Formula & Symmetry & Functional & Result \\
\hline
Ca2RuIn & Immm & r²SCAN & magnetization M 0.00 μ_B/atom \\
Co3 La2 O7 & P21 & HSE & calculated direct gap E_g^dir 1.98 eV \\